First-principles data

## NbPtAl (No. 63)
r²SCAN results
shear modulus: 114 GPa
Young's modulus: 290 GPa

## WNiB (No. 12)
r²SCAN results
shear modulus: 180 GPa
Young's modulus: 456 GPa

## ZrNi₃Ga₂ (No. 194)
r²SCAN results
shear modulus: 72 GPa
Young's modulus: 190 GPa

## L12 Zr₃Al
r²SCAN results
shear modulus: 59 GPa
Young's modulus: 149 GPa
observed: Young's modulus 135 GPa (L1_2)